orthorhombic KBF4 | r²SCAN | single-crystal elastic constant C44: 5.2 GPa | single-crystal elastic constant C55: 14.1 GPa | single-crystal elastic constant C66: 11.8 GPa
Sc2IrPt3Sn4 (space group P-4m2, No. 115) | r²SCAN | reflectance at a wavelength of 450 nm: 50 % | reflectance at a wavelength of 550 nm: 56 % | reflectance at a wavelength of 633 nm: 57 % | reflectance at a wavelength of 650 nm: 57 %
ZnCl2 (space group P21/c) | r2SCAN+rVV10 | hole effective mass along b: 3.0 mₑ | effective mass of holes at 19° to the a-axis: 3.1 mₑ | hole mass 19° off the ab-plane normal: 3.3 mₑ
BaLa2Cr2TiO9 (space group Cmmm, No. 65) | r2SCAN+U | Ba 5p orbital occupancy per atom: 5.9 | occupied Ba 5p band center relative to the valence band maximum: -11.30 eV | La 5d orbital occupancy per atom: 1.1 | occupied La 5d band center relative to the valence band maximum: -3.58 eV | La 4f orbital occupancy per atom: 0.2 | occupied La 4f band center relative to the valence band maximum: -2.54 eV
K5Nb(CN)8 (space group I-4, No. 82) | r²SCAN | electron mass m* in the basal (ab) plane: 10 mₑ | electron effective mass along the c axis: 1.3 mₑ
Mg6Pd5Zn (space group Immm, No. 71) | r²SCAN | electronic density of states at the Fermi level N(E_F): 0.32 per eV per atom
CoNi2InB (space group P4/mmm, No. 123) | r²SCAN | absolute value of the nuclear quadrupole coupling constant of nickel: 4.70 MHz | highest Ni NQR frequency: 2.48 MHz | In-site V_zz: 2.66 ×10²¹ V/m² | EFG asymmetry (In): 0.00 | absolute value of the nuclear quadrupole coupling constant of indium: 49.7 MHz | highest In NQR frequency: 8.29 MHz
Y4NiTe3 (space group Cmmm, No. 65) | r2SCAN+rVV10 (remark: metallic, and in good metals electrons carry most of the heat) | B/G: 1.78 | compressional wave velocity: 4.30 km s⁻¹ | transverse sound velocity: 2.44 km s⁻¹ | average sound speed v_avg: 2.71 km s⁻¹ | T_D: 267 K | minimum lattice thermal conductivity: 0.56 W/(m K)